Simulation summary

Task: estimate the SevenNet-0 (machine-learned potential) result for the Mg-Hf-Nb compound MgHf2Nb [Pmm2].
Answer: formation energy 0.20 eV per atom

Q: What does DFT (LDA) give for S2Se4Sn2Zr [P3m1] (remark: doubtful: it includes the strain energy of another functional's geometry)?
A: The formation energy is -0.76 eV per atom.

Q: What does DFT-PBE give for CaCdFP [P4/nmm]?
A: The formation energy is -1.74 eV per atom.

Q: What does DFT-PBEsol give for the calcium iron hydride CaFeH3 [Pm-3m]?
A: The formation energy is -0.40 eV per atom.